Calculated properties

DFT-PBE predicts that the (10-10) surface of wurtzite BN (film 8.9 angstroms in thickness) has a surface energy per unit area of 1.94 J m⁻².